Computed values

We ran DFT (r2SCAN) on an antimony dopant on a cadmium site (site 5 of 5) in ZnCd<sub>5</sub>Se<sub>5</sub>Te in Pmm2, No. 25 (1 in every 10 substituted) and found that its energy of substitution is 2.95 eV.
When an indium dopant on a gallium site in Bi<sub>5</sub>GaBa<sub>2</sub> in I4mm, No. 107 (1 in every 4 substituted) is calculated with DFT (r2SCAN), the energy of substitution is -0.49 eV.